Calculated properties

an As dangling bond (backed by two Ga) with S in place of the As near the interface of Al2O3 on As-terminated GaAs(001) (interface 1 (Al₂O₃ on the upper As-terminated GaAs(001) face), 0.7 Å into the GaAs) was studied in HSE06 hybrid DFT (remark: one site in one model; not checked against measurements), where its passivation reaction energy (negative if exothermic) exchanging atoms with orthorhombic S8 and grey As (Fermi level at mid-gap of GaAs) equals -0.99 eV.